compound	space group	case	functional	remark	result
CaAu2Si2(100) slab	I4/mmm	12.9 Å thick	HSE	-	density of states within about 0.2 eV of the Fermi level 0.329 states/eV per atom
ScAgP2Se6	-	sheet	HISS	-	ionization potential 6.72 eV
Ga5Al3P2As6	Pm	neutral Ga monovacancy (site 2 of 5), 32-site supercell	r2SCAN+D4	-	calculated widest gap near the Fermi level 1.092 eV; calculated gap between filled and empty levels 0.000 eV
gamma2-Mn5Al8	R3m	Na substituting for Mn (next to 3 Al and 9 Mn), 1 in 10	GGA-PBEsol	doubtful	net spin moment of the cell 16.33 μB
TiTaAlN	P-6m2	(11-20) surface, 4.5 Å film	r2SCAN+SOC	-	density of states within about 0.2 eV of the Fermi level 0.540 states/eV per atom
BeZnTe2	Pmc21	(010) surface, 21.4 Å film	HSE03	-	electron affinity 3.03 eV
Mg3Cd3Se2Te4	P3m1	Zn substituting for Mg (site 2 of 3), 1 in 9	GGA-PBEsol	-	calculated widest gap near the Fermi level 0.887 eV; calculated gap between filled and empty levels 0.887 eV
In3Ga3Al2P8	Pm	Si substituting for Ga (site 1 of 3), 1 in 6	r2SCAN+D3(BJ)-ATM	doubtful	net spin moment of the cell 0.444 μB; largest spin moment on one atom 0.055 μB
La6Rh2CoPt	R3	neutral interstitial H atom, 30-atom supercell, referenced to the pure elements	MS-PBEl	doubtful: it includes the strain energy of another functional's geometry	formation energy -0.57 eV
MgGa2SiN4(100) slab	I-42m	9.1 Å thick	N12	-	ionization potential 5.70 eV
AlAsSe3	C2/m	neutral Se monovacancy (next to 2 Al and 1 As), 30-site supercell	rVV10	-	calculated widest gap near the Fermi level 0.683 eV; calculated gap between filled and empty levels 0.095 eV
weberite-type Ag2Te2O7	-	-	r2SCAN+SOC	-	density of states within about 0.4 eV of the Fermi level 0.309 states/eV per atom
Mg2CdHgSe4	I-42m	Au substituting for Hg, 1 in 4	r2SCAN+rVV10	-	calculated widest gap near the Fermi level 1.175 eV; calculated gap between filled and empty levels 0.000 eV
Hf3TiS4Se4	Cm	sheet, 1 layer	DFT-LDA	-	ionization potential 5.80 eV
Hf8Al2C3N3	P-3m1	neutral Hf vacancy (next to 3 C), 48-atom cell	r²SCAN	-	mean outward shift of the defect site's first shell of neighbours 0.132 Å; largest shift of a host atom 0.137 Å
Cu2HfSSe2	C2/m	-	PET-MAD-S 1.6+D3(BJ) (machine-learned potential)	-	volume 19.7 Å³ per atom
NiNbO4	I41md	-	r²SCAN	without LO-TO splitting	highest zone-center phonon frequency 811 cm⁻¹
AgCuAl4(11-20) slab	P3m1	5.7 Å thick	HSE	-	calculated band gap 0.00 eV
Cu2CdGeS3Te	Cm	As substitutional on S (site 1 of 2), substituted fraction x = 1/12	HSE	doubtful: it includes the strain energy of another functional's geometry	substitution energy 1.60 eV
α-iron(II) molybdate	-	-	r²SCAN	-	density of states within about 0.4 eV of the Fermi level 0.299 states/eV per atom; spin polarisation near the Fermi level -99.67 %; largest spin moment on one atom 3.652 μB
NaPSe3(110) slab	C2/m	12.0 Å thick	HSE	-	calculated smallest direct gap 2.365 eV
Hf4SiN3	P63/mmc	-	r2SCAN+SOC	-	density of states within about 0.4 eV of the Fermi level 0.357 states/eV per atom
NaHClBr(010) slab	Cm	8.8 Å thick	HSE	-	calculated smallest direct gap 5.539 eV
Fe5Co2Pt2Ni(110) slab	P4mm	3.8 Å thick	MACE-MPA-0 (machine-learned potential)	-	surface energy 2.05 J/m²